Simulation summary

formula  space group  system  method  remark  solute local moment [Bohr magnetons]  defect-induced change in total magnetic moment [Bohr magnetons]
hcp Ru  #194  Co_Ru  GGA-PBEsol  -  0.0  0.0
hcp Co  #194  Sc_Co  GGA-PBEsol  -  -0.2  -4.0
hexagonal close-packed Ti  -  substitutional vanadium impurity  r²SCAN  -  1.8  1.4
Au  Fm-3m  Mo on Au's site  r²SCAN  -  2.5  3.4
W  Im-3m  Co on W's site  GGA-PBEsol  -  1.5  2.1
bcc Fe  Im-3m  Au on Fe's site  RPBE  -  0.2  1.5
fcc Ni  -  Mo_Ni  RPBE  -  -0.2  -3.9
Ag  #225  Ru_Ag  GGA-PBEsol  -  0.0  0.0
WC-type TaN  -  V_Ta-Ge_Ta complex, in the lowest form on its migration path  GGA-PBEsol  not checked against measurements  0.0  0.0
Cu  Fm-3m  Cr on Cu's site next to a vacancy of Cu, in the lowest form on its migration path  GGA-PBEsol  -  3.1  4.0
fcc Ir  Fm-3m  Cr on Ir's site next to a vacancy of Ir, in the lowest form on its migration path  RPBE  -  1.3  0.5
Rh  #225  Cr_Rh  RPBE  -  1.8  0.7
Pt  #225  Fe_Pt  GGA-PBEsol  -  3.2  5.5
Nb  #229  V_Nb-Co_Nb complex, in the lowest form on its migration path  GGA-PBEsol  -  0.0  0.0